According to r2SCAN+rVV10, tetragonal Sr$_3$Ti$_2$O$_7$ (001) on an α-CaF$_2$ (110) substrate, lattice match 2 has an interface separation energy of 0.649 J m-2, a shortest interatomic distance across the interface of 2.43 angstrom and an interface dipole Δ of -0.561 eV.

At the r2SCAN+rVV10 level, Pnma SrZrO3(001) on Pnma LaLuO3(100) shows an interface separation energy of 2.87 J m-2, a shortest interatomic distance across the interface of 2.10 angstrom and an interface dipole Δ of 0.0951 eV.

At the r2SCAN+rVV10 level, fcc nickel (111) on a hexagonal Ta$_4$AlC$_3$ (0001) substrate shows an interface separation energy of 5.41 J m-2, a shortest interatomic distance across the interface of 2.44 angstrom and an interfacial contact potential of 0.222 eV.

According to r2SCAN+rVV10, Fm-3m Pt(111) on Pm-3m LaB6(111) has an interface separation energy of 3.49 J m-2, a shortest interatomic distance across the interface of 2.16 angstrom and an interfacial contact potential of 1.92 eV.

At the r2SCAN+rVV10 level, B1 magnesium oxide (100) on a cubic barium stannate (100) substrate shows an interface separation energy of 2.32 J m-2, a shortest interatomic distance across the interface of 2.12 angstrom and an interface dipole Δ of -0.522 eV.

According to r2SCAN+rVV10, cubic zirconium nitride (100) on a monoclinic lutetium niobate (010) substrate (remark: this method failed a lab check: work of separation) has an interface separation energy of 1.19 J m-2.

At the r2SCAN+rVV10 level, Fm-3m NdSb(100) on P63mc AlN(10-10) (remark: this method failed a lab check: work of separation) shows an interface separation energy of 0.972 J m-2.

According to r2SCAN+rVV10, orthorhombic strontium stannate (010) on a cubic strontium titanate (100) substrate has an interface separation energy of 2.97 J m-2, a shortest interatomic distance across the interface of 1.95 angstrom and an interface dipole Δ of -2.65 eV.

At the r2SCAN+rVV10 level, I4/mcm CsN3(112) on C2/m Ga2O3(100) shows an interface separation energy of 0.688 J m-2, a shortest interatomic distance across the interface of 2.14 angstrom and an interface dipole Δ of -1.98 eV.

According to r2SCAN+rVV10, rhombohedral lanthanum aluminate (0001) on a hexagonal beryllium oxide (0001)A substrate has an interface separation energy of 1.89 J m-2, a shortest interatomic distance across the interface of 1.63 angstrom and an interface dipole Δ of -0.794 eV.

At the r2SCAN+rVV10 level, orthorhombic bismuth tantalate (010) on a M'-type gadolinium tantalate (001) substrate shows an interface separation energy of 0.465 J m-2, a shortest interatomic distance across the interface of 2.59 angstrom and an interface dipole Δ of -0.325 eV.

At the r2SCAN+rVV10 level, P4/nmm ZrSiSe(001) on Fm-3m Cu(111), fit 3 shows an interface separation energy of 1.23 J m-2, a shortest interatomic distance across the interface of 2.35 angstrom and an interfacial contact potential of -0.00274 eV.

According to r2SCAN+rVV10, face-centered cubic platinum (111) on a β-TeO$_3$ (11$\bar{2}$0) substrate, lattice match 2 (remark: this method failed a lab check: work of separation) has an interface separation energy of 2.09 J m-2.

According to r2SCAN+rVV10, fcc copper (100) on a cubic scandium dodecaboride (100) substrate, lattice match 4 has an interface separation energy of 3.40 J m-2, a shortest interatomic distance across the interface of 2.11 angstrom and an interfacial contact potential of -0.518 eV.

At the r2SCAN+rVV10 level, cubic cobalt disilicide (111) on an orthorhombic titanium monosilicide (001) substrate shows an interface separation energy of 3.73 J m-2, a shortest interatomic distance across the interface of 2.30 angstrom and an interfacial contact potential of 1.23 eV.

According to r2SCAN+rVV10, triclinic HZO (001) [baddeleyite (001)] on a ferroelectric orthorhombic hafnium oxide (100) substrate has an interface separation energy of 3.54 J m-2, a shortest interatomic distance across the interface of 2.13 angstrom and an interface dipole Δ of -0.426 eV.

According to r2SCAN+rVV10, hexagonal niobium nitride (10$\bar{1}$0) on a tetragonal tungsten monoboride (112) substrate has an interface separation energy of 2.14 J m-2, a shortest interatomic distance across the interface of 1.55 angstrom and an interfacial contact potential of 0.746 eV.

At the r2SCAN+rVV10 level, hexagonal rhenium (10$\bar{1}$0) on a tetragonal germanium dioxide (100) substrate (remark: this method failed a lab check: work of separation) shows an interface separation energy of 3.61 J m-2.

According to r2SCAN+rVV10, orthorhombic barium iodide (101) on a monoclinic Ag$_2$ZnSiO$_4$ (010) substrate has an interface separation energy of 0.764 J m-2, a shortest interatomic distance across the interface of 2.63 angstrom and an interface dipole Δ of -0.199 eV.

At the r2SCAN+rVV10 level, cubic germanium telluride (100) on a bixbyite dysprosium oxide (110) substrate shows an interface separation energy of 0.883 J m-2, a shortest interatomic distance across the interface of 1.87 angstrom and an interface dipole Δ of 1.78 eV.

According to r2SCAN+rVV10, molybdenum (110) on N-ended tantalum nitride (10$\bar{1}$2) (tungsten carbide type) has a work of interfacial separation per unit area of 3.71 J m-2, an adhesion energy W$_{ad}$ (capped at twice the metal's surface energy) of 3.71 J m-2, a contact angle of 84.2 degrees and an equilibrium interfacial distance d$_0$ of 1.37 angstrom.

According to r2SCAN+rVV10, trigonal tin diselenide (0001) on a cubic thorium dioxide (111) substrate has an interface separation energy of 0.471 J m-2, a shortest interatomic distance across the interface of 3.39 angstrom and an interface dipole Δ of -0.179 eV.

According to r2SCAN+rVV10, tetragonal hafnium dihydride (101) on a tetragonal Mo$_3$B$_2$ (100) substrate has an interface separation energy of 4.14 J m-2, a shortest interatomic distance across the interface of 1.81 angstrom and an interfacial contact potential of -0.818 eV.

According to r2SCAN+rVV10, Cc Cu2SiSe3(010) on P4mm BaTiO3(110) has an interface separation energy of 1.37 J m-2, a shortest interatomic distance across the interface of 1.65 angstrom and an interface dipole Δ of 1.59 eV.